Simulation summary

When Ga2Pd2ZrMg [P-3m1, #164] is calculated with DFT-r2SCAN, the density of states at the Fermi level is 0.53 per eV per atom. When Ta2Ir3B5 [Imm2] is calculated with DFT-r2SCAN, the density of states at the Fermi level is 0.25 per eV per atom. We ran DFT-r2SCAN on Ta4LiO8 [Cm, #8] and found that its density of states at the Fermi level is 0.13 per eV per atom. When Sn2Ga7In3 [P2/m, #10] is calculated with DFT-r2SCAN, the density of states at the Fermi level is 0.43 per eV per atom. We ran DFT-r2SCAN on SnMnMo2N [P4/mmm, #123] and found that its density of states at the Fermi level is 0.53 per eV per atom. When AlCu4Zr [P6/mmm, #191] is calculated with DFT-r2SCAN, the density of states at the Fermi level is 0.62 per eV per atom. We ran DFT-r2SCAN on Ag4O3 [C2/c, #15] and found that its density of states at the Fermi level is 0.20 per eV per atom. When Zn2AuCa2As3 [P63/mmc, #194] is calculated with DFT-r2SCAN, the density of states at the Fermi level is 0.029 per eV per atom. When In5Au2La4 [P2/m, #10] is calculated with DFT-r2SCAN, the density of states at the Fermi level is 0.74 per eV per atom. When CoMn3B4 [Pm, #6] is calculated with DFT-r2SCAN, the density of states at the Fermi level is 0.32 per eV per atom. We ran r2SCAN+rVV10 on AgPt3Ba2Sb4 [P-4m2, #115] and found that its density of states at the Fermi level is 0.46 per eV per atom. We ran DFT-r2SCAN on UNi2Ge2 [I4/mmm] and found that its density of states at the Fermi level is 0.54 per eV per atom. When Pd2NiTi [P4/mmm, #123] is calculated with DFT-r2SCAN, the density of states at the Fermi level is 0.26 per eV per atom. We ran DFT-r2SCAN on Zn2AuZr2 [C2/m, #12] and found that its density of states at the Fermi level is 0.75 per eV per atom. We ran DFT-r2SCAN on Ta3ZrB4 [Pmm2, #25] and found that its density of states at the Fermi level is 0.22 per eV per atom. We ran DFT-r2SCAN on AlMnRh2 [P4/mmm, #123] and found that its density of states at the Fermi level is 0.43 per eV per atom. We ran DFT-r2SCAN on Ga3Zn5Ba2 [P-4m2, #115] and found that its density of states at the Fermi level is 0.54 per eV per atom. When ReEr2C2 [Pnma, #62] is calculated with DFT-r2SCAN, the density of states at the Fermi level is 0.36 per eV per atom. When YGe [I41/amd, #141] is calculated with DFT-r2SCAN, the density of states at the Fermi level is 0.64 per eV per atom. We ran DFT-r2SCAN on CrCaAs2 [R-3m, #166] and found that its density of states at the Fermi level is 0.39 per eV per atom. When BiSn3In [Pnma, #62] is calculated with r2SCAN+rVV10, the density of states at the Fermi level is 0.50 per eV per atom. When Ti5Si3B [P63/mcm, #193] is calculated with DFT-r2SCAN, the density of states at the Fermi level is 0.70 per eV per atom. When RuYLa [P-62m, #189] is calculated with DFT-r2SCAN, the density of states at the Fermi level is 0.71 per eV per atom. We ran DFT-r2SCAN on RhLa2Ge [Amm2, #38] and found that its density of states at the Fermi level is 0.91 per eV per atom. When RhMg2Si2 [C2/m, #12] is calculated with DFT-r2SCAN, the density of states at the Fermi level is 0.26 per eV per atom. We ran DFT-r2SCAN on Ga3Au4La2Sb [P-4m2, #115] and found that its density of states at the Fermi level is 0.43 per eV per atom. When ZnLa7 [Fm-3m, #225] is calculated with DFT-r2SCAN, the density of states at the Fermi level is 1.05 per eV per atom. We ran DFT-r2SCAN on Pd4MnLa2As3 [P-4m2, #115] and found that its density of states at the Fermi level is 0.44 per eV per atom. We ran DFT-r2SCAN on Sn2Y5Si2 [Cmce, #64] and found that its density of states at the Fermi level is 0.38 per eV per atom. We ran DFT-r2SCAN on YbSr4F10 [I4/mmm, #139] and found that its density of states at the Fermi level is 0.14 per eV per atom. When PaScLi2Te4 [P2/m, #10] is calculated with r2SCAN+rVV10, the density of states at the Fermi level is 0.33 per eV per atom. When Rh3Y2Ca2 [R-3m, #166] is calculated with DFT-r2SCAN, the density of states at the Fermi level is 0.44 per eV per atom.